1. TiCuAl4 [I4/mmm]: GGA-PBEsol basal-plane ρλ 14.40 10⁻¹⁶ Ω m², bulk resistivity × MFP, c direction 7.434 10⁻¹⁶ Ω m², VRH Poisson's ratio 0.273